1. Co4 Ta5 W1 (#123): PET-OMat-S (machine-learned potential) shear modulus (Hill average) 61.73 GPa, Young's modulus (Hill average) 168.1 GPa, elastic constant C11 280.5 GPa, elastic constant C12 177.5 GPa, elastic constant C13 166.4 GPa, elastic constant C33 247.7 GPa
2. Cd1 Ge1 Li2 Se2 Te2 (#42): PET-OMAD-S (machine-learned potential) shear modulus (Hill average) 12.27 GPa, Young's modulus (Hill average) 32.62 GPa, Poisson's ratio (Hill average) 0.329, longitudinal speed of sound in a polycrystal 3.196 km/s, transverse speed of sound in a polycrystal 1.614 km/s, elastic Debye temperature 179.7 K
3. Cd1 Nb5 (#65): PET-MAD-S 1.6 (machine-learned potential) shear modulus (Hill average) 40.10 GPa, Young's modulus (Hill average) 109.3 GPa, Poisson's ratio (Hill average) 0.363, longitudinal speed of sound in a polycrystal 4.654 km/s, transverse speed of sound in a polycrystal 2.155 km/s, elastic Debye temperature 273.3 K
4. V2Co3Cu (Amm2): PET-OMat-S (machine-learned potential) shear modulus (Hill average) 48.75 GPa, Young's modulus (Hill average) 134.9 GPa, Poisson's ratio (Hill average) 0.384, longitudinal speed of sound in a polycrystal 5.645 km/s, transverse speed of sound in a polycrystal 2.450 km/s, elastic Debye temperature 363.3 K
5. Ca2 Rh2 Zn1 (#71): MACE-MPA-0 (machine-learned potential) shear modulus (Hill average) 26.00 GPa, Young's modulus (Hill average) 68.62 GPa, Poisson's ratio (Hill average) 0.320, longitudinal speed of sound in a polycrystal 4.186 km/s, transverse speed of sound in a polycrystal 2.155 km/s, elastic Debye temperature 261.1 K
6. As3 Sc2 Y1 (#139), on the lattice of YSc2Sb3: PET-OMAD-S (machine-learned potential) shear modulus (Hill average) 32.16 GPa, Young's modulus (Hill average) 74.37 GPa, elastic constant C11 82.22 GPa, elastic constant C12 9.86 GPa, elastic constant C13 17.86 GPa, elastic constant C33 69.01 GPa
7. Co3 Ga1 Sc2 (#166): MACE-MPA-0 (machine-learned potential) shear modulus (Hill average) 45.35 GPa, Young's modulus (Hill average) 121.3 GPa, elastic constant C11 207.1 GPa, elastic constant C12 93.17 GPa, elastic constant C13 83.00 GPa, elastic constant C33 188.1 GPa
8. Au2 Se3 Si1 (#9): r2SCAN shear modulus (Hill average) 14.35 GPa, Young's modulus (Hill average) 34.35 GPa, Poisson's ratio (Hill average) 0.197, longitudinal speed of sound in a polycrystal 2.284 km/s, transverse speed of sound in a polycrystal 1.403 km/s
9. Al2 Co2 Cu3 Nb1 (#156): SevenNet-0 (machine-learned potential) shear modulus (Hill average) 33.36 GPa, Young's modulus (Hill average) 93.59 GPa, elastic constant C11 207.7 GPa, elastic constant C12 152.9 GPa, elastic constant C13 113.5 GPa, elastic constant C33 268.1 GPa
10. Cl2 O6 P2 Zr1 (#164): SevenNet-0+D3(BJ) (machine-learned potential) shear modulus (Hill average) 27.78 GPa, Young's modulus (Hill average) 65.89 GPa, elastic constant C11 134.2 GPa, elastic constant C12 51.14 GPa, elastic constant C13 12.64 GPa, elastic constant C33 21.62 GPa
11. In3 N6 Sc2 Y1 (#156): SevenNet-l3i5 (machine-learned potential) shear modulus (Hill average) 87.61 GPa, Young's modulus (Hill average) 225.2 GPa, elastic constant C11 308.7 GPa, elastic constant C12 122.0 GPa, elastic constant C13 104.0 GPa, elastic constant C33 295.3 GPa
12. B2 Fe5 (#65): PBEsol shear modulus (Hill average) 136.6 GPa, Young's modulus (Hill average) 344.1 GPa, Poisson's ratio (Hill average) 0.259, longitudinal speed of sound in a polycrystal 7.377 km/s, transverse speed of sound in a polycrystal 4.206 km/s, elastic Debye temperature 663.2 K